| Crystal | Case | Method | Remark | Single-point removal energy of neutral HfCl3 with no geometry optimization [eV] |
|---|---|---|---|---|
| amorphous HfO2 with 6.7 OH per nm², then modified (added HCl: 5.0 per nm²) | recoil ejection of HfCl3 from the surface, outward kick normal to the surface on all of HfCl3 including shared ligands, 4 Hf-O and 1 Cl-Hf bonds to the surface, Hf 1.85 Å below the highest atom, A = 1.19 nm², T = 0 K | PBEsol on r2SCAN geometries | not checked against measurements; a learned potential made the glass | 13.79 |